First-principles data

Compound & Space group & System & Method & Remark & Result \\
\hline
SiO2 & P42/mnm & rutile-type structure, in tension along [001], other stresses relaxed & r2SCAN meta-GGA & - & transverse strain (perpendicular to the load and to [100], at 15% tensile strain) -3.6 % \\
4H-SiC & - & Fe-on-C substitution, 4H, C(k) site, q = +2, 2 unpaired electrons, off-center Fe & PBEsol (partly with r²SCAN force constants) + T-matrix & not checked against measurements; the defect's scattering is probably a little low; a charged defect's resonance can depend on the cell's size; leaves out scattering by the defect's spin or reorientation; from a small supercell, whose images affect the defect strongly; rough, as it relaxed to another structure than r2SCAN's; that move may be an artifact of one k-point; sensitive to a small gap between the defect's levels & lowest resonant phonon-scattering frequency (sharp or broad, from the scattering phase shifts) 3.5 THz \\